Computed values

According to RPBE at r2SCAN's lattice, C_O in hafnium zirconium oxide (HfZrO4) [Pc] (polar orthorhombic phase, alternating Hf and Zr (001) planes, -2 charge state, 4-fold coordinated O site, C1 symmetry) has a mean distance from C to 2 Hf neighbours (for the defect's C) of 2.118 Å.